We ran r2SCAN on tetragonal ZnIn2Ga8 in P4/mmm, #123 and found that its zinc 3d density of states at the Fermi energy per eV per zinc atom is 0.016, its indium 5s density of states at the Fermi energy per eV per indium atom is 0.12, its indium 5p density of states at the Fermi energy per eV per indium atom is 0.29, its gallium 4s density of states at the Fermi energy per eV per gallium atom is 0.088 and its gallium 4p density of states at the Fermi energy per eV per gallium atom is 0.30.